dimer-reconstructed Si(100)-(2×1) surface with each dimer atom capped by one H, etch step F2(g) → F (on a further Si) + F (on its neighbour Si), with the surface's Si-Si parted (the first reaction of F2 near the Si-Si dimer bond of (*Si)2(*SiH)SiH; doped with P; P in place of a subsurface Si, two bonds from the site), A = 1.18 nm² per surface cell by HSE06-D3(BJ)//r2SCAN+rVV10 (remark: not checked against measurements; the path was followed in a higher electronic state) -> energy change from the separated reactants to the product -5.88 eV
gaseous GaCpMe⁻, singlet, rearranged, anion of: (cyclopentadienyl)(methyl)gallium by ωB97X-D3(BJ) -> shortest Ga–C distance 2.112 Å
a free-standing (100) film of 3 cation layers cut from cubic (fluorite, Fm-3m) CeO2, bare by r2SCAN+rVV10 (remark: not checked against measurements; the k-mesh can miss a band edge) -> two-surface average ionization energy (IE) 7.07 eV, electron affinity averaged over both surfaces 5.17 eV, calculated band gap Eg (counting any surface states) 1.90 eV
dissociative (e,2e) reaction of gas-phase IrCl₂Br₂ leading to neutral IrCl₂Br and the Br⁺ ion by PBE0-D3(BJ)//ωB97X-D3(BJ) (remark: not checked against measurements; a ground state's spin is unsure) -> thermochemical threshold at 0 K 13.56 eV
LaCuGe₂ (Cmcm), structure optimized with r2SCAN, axes chosen so that b > a > c by DFT-HSE06 -> ballistic conductance per unit area across the (001) plane 0.321 ×10¹⁵ S/m², ballistic conductance per unit area across the (100) plane 0.339 ×10¹⁵ S/m², ballistic conductance per unit area across the (010) plane 0.196 ×10¹⁵ S/m², ballistic conductance per unit area across the (110) plane 0.335 ×10¹⁵ S/m², ballistic conductance per unit area across the (101) plane 0.304 ×10¹⁵ S/m², ballistic conductance per unit area across the (011) plane 0.318 ×10¹⁵ S/m²
transition state of the gas-phase ligand exchange Pt(MeCp)(CH3)3 + AlH(CH3)2 → PtH(MeCp)(CH3)2 + Al(CH3)3, step 2 of 2 along the singlet reaction coordinate by ωB97X-D3(BJ) -> magnitude of ν_imag 155 1/cm, platinum–aluminum interatomic distance for the additional bond joining the reactants 2.64 Å, Mayer bond index of the additional Pt–Al bond joining the two reactants 0.27, net charge of the first reactant fragment from Hirshfeld population analysis 0.06 e
gas-phase dissociative ionization e⁻ + Nb(NtBu)(NEt2) → Nb(NEt2) + NtBu⁺ (rearranged) + 2 e⁻ by ωB97M-V//ωB97X-D3(BJ) (remark: not checked against measurements; a ground state's spin is unsure) -> thermochemical threshold at 0 K 11.07 eV
the gas-phase dissociative ionization e⁻ + RhCp(CO)(PMe3) → RhCp(CO) + PMe3⁺ + 2 e⁻ by PBE0-D3(BJ)//ωB97X-D3(BJ) (remark: not checked against measurements; a ground state's spin is unsure) -> thermochemical threshold at 0 K 10.22 eV
wurtzite-structure AlN containing 25 at.% magnesium and 25 at.% germanium relative to total cations, stress-free, Al₂₄Mg₁₂Ge₁₂N₄₈ SQS supercell, one configuration, monodomain by DFT (LDA) (remark: the same calculation in r2SCAN+rVV10 missed its lab check) -> 33 component of the piezoelectric strain tensor d 6.0 pm/V, 31 component of the piezoelectric strain tensor d -2.6 pm/V, 15 component of the piezoelectric strain tensor d -3.8 pm/V, d33,f of a substrate-clamped film along the c axis 4.32 pm/V
amorphous HfO2 with 6.7 OH per nm², (cyclopentadienyl)tris(dimethylamido)hafnium adsorbed on a full inhibitor layer of methanesulfonic acid (bound by MeSO3H + OH* → CH3SO3* + H2O; 4.2 per nm²), 1.19 nm² cell, gas at 10 Pa by transition-state theory on HSE06-D3(BJ)//r2SCAN+rVV10 (remark: not checked against measurements; one patch of a glass that a learned potential made; with estimated vibrations) -> base-10 logarithm of the equilibrium fractional coverage of the intact adsorbate at 250 °C, without reactions -7.7
rutile polymorph of TiO₂, (001) film at +1% biaxial strain, space group I212121, the ideal rutile cell's axes a ≤ b, single domain at 0 K and fixed strain by DFT-PBEsol (remark: the same calculation in r2SCAN+rVV10 missed its lab check; its symmetry isn't settled; undoped rutile TiO2 comes out much too soft) -> directionally averaged static relative permittivity εr 298, static relative permittivity along the film normal 520, static κ along the a axis 185, static εr along b 185, static relative permittivity along the c axis 520
IGZO (InGaZnO₄) (P2/m), Co_Ga center, Ga and Zn ordered in rows, charge +1, spin 3/2, about Cs symmetry, nucleus: In with 6 O at 2.15 to 2.31 Å, 3.68 Å from the atom with the most spin by DFT-HSE06 (remark: the ground state is unsure) -> indium-115 quadrupole coupling constant eQV_zz/h 228 MHz, ηQ 0.53, Voronoi spin population of the atom 0.001 electrons, Ns↑ − Ns↓ in the atom's PAW sphere 0.001 electrons, p-orbital spin population in the atom's PAW sphere 0.001 electrons
β-phase Si₃N₄(0001) with mixed surface termination, 6.0 NH₂ plus 6.0 NH per nm², etch step (*N)2(*NH)Si(NH2) + HBr(g) → (*N)2(*NH)SiBr + NH3(g) (HBr replacing NH2), A = 1.50 nm² per surface cell by RPBE//r2SCAN+rVV10 (remark: r2SCAN+rVV10 missed its lab check on barriers; a higher saddle may lie on the way; the saddle covers only a later part of the step; the saddle covers only part of the step) -> activation energy of the reverse reaction, measured from the adsorbed products 1.65 eV
Ru(0001) (clean surface), reaction [C5H14NSi]* + Hf(NEtMe)4 → NEtMe* + [C5H14NSi]Hf(NEtMe)3* (Hf(NEtMe)4 = tetrakis(ethylmethylamido)hafnium) at a full inhibitor layer of (dimethylamino)trimethylsilane (bound by SiMe3(NMe2) → SiC5H14N* + ½ H2; 1.9 per nm²), slab cell with a surface area of 1.57 nm² by rev-vdW-DF2//r2SCAN+rVV10 (remark: not checked against measurements; from a constrained structure, not a true saddle) -> TS energy relative to separated reactants 2.40 eV, activation barrier from the adsorbed state 3.01 eV
H₂(ads) on TiN(100) with N/Ti termination by rev-vdW-DF2 (remark: this method missed its lab check) -> adsorption energy (negative values indicate binding) -0.12 eV
gaseous Fe(dmbd), name: (2,3-dimethylbutadiene)iron by ωB97M-V//ωB97X-D3(BJ) (remark: not checked against measurements; a ground state's spin is unsure; the ion may have a lower form) -> EA (adiabatic) 0.48 eV, first VDE of the corresponding monoanion 0.87 eV